Crystal; Symmetry; System; Method; Remark; Result
niobium tetratelluride (NbTe4); P4/ncc, No. 130; -; r2SCAN+rVV10; -; "nearest-neighbour bond length d(Nb–Te) 2.81 Å; closest Te–Te contact distance 2.92 Å"
Ag2MgGeTe4(001) surface; I-42m, No. 121; terminated by a half layer of Ag over 2 Te, from the bulk band edges; HSE06; -; ionization energy 5.09 eV
ThMoB4(110) surface; Cmmm, No. 65; terminated by 2 B over Th; r2SCAN; -; E_vac − E_F 3.79 eV
chromium(III) sulfate (Cr2(SO4)3); R-3, No. 148; (0001)-oriented surface, terminated by CrO3 over 3 O, from the bulk band edges; r2SCAN+U; -; conduction band minimum below the vacuum level 5.06 eV
GeSb2Te4; Pbam; (110) surface, ending in Sb over 2 Te; r2SCAN+rVV10; -; theoretical forbidden gap width at the crystal surface 0.14 eV
TaNb5(110) surface; Cmmm, No. 65; terminated by Nb over Nb, Nb and Ta and, on the other side, terminated by Nb over Nb and Ta; r2SCAN; -; "average surface formation energy 2.50 J m⁻²; average of the principal surface stresses (mean of both faces, tension positive) 1.3 N/m"
CaMg3GeN4; Cm, No. 8; antisite Ge on the Mg sublattice, 2a site at x = 0.34, y = 0, z = 0.54, in equilibrium with the competing phases the host would decompose into; r2SCAN with HSE06 band edges; -; "energy of formation for net charge +2 with the electron chemical potential at the VBM -1.65 eV; energy of formation for net charge 0 with the electron chemical potential at the VBM 2.29 eV"
hexagonal PtPb(10-11) surface; -; terminated by Pb over Pt and, on the other side, terminated by Pt over Pb; r2SCAN; -; "average surface formation energy 0.96 J m⁻²; average of the principal surface stresses (mean of both faces, tension positive) 0.7 N/m"
YGaS3; Ama2, No. 40; Zr at the Y position; r2SCAN+rVV10 with HSE06 band edges; further charges may be stable; emission bandwidth at 300 K for hole capture by a center of charge 0 0.33 eV
zinc blende silicon carbide; -; complex formed by interstitial H and P at the Si position; HSE06; -; "total magnetisation (charge state +2) 0 Bohr magnetons; total magnetisation (charge state 0) 0 Bohr magnetons"
Ba5ScTi4O15; Cm, No. 8; neutral Ti vacancy defect, 2a site (0.1, 0, 0.46), Ti-rich conditions; r2SCAN; -; "energy of formation with atoms fixed at their unrelaxed positions 16.91 eV; net magnetic moment change Δμ -1.4 Bohr magnetons"
Sc2GeTe4; C2/m, No. 12; antisite Te on the Ge sublattice, at the allowed chemical potentials that minimize its formation energy; r2SCAN+rVV10 with HSE06 band edges; further charges may be stable; formation energy with the Fermi level at midgap 1.39 eV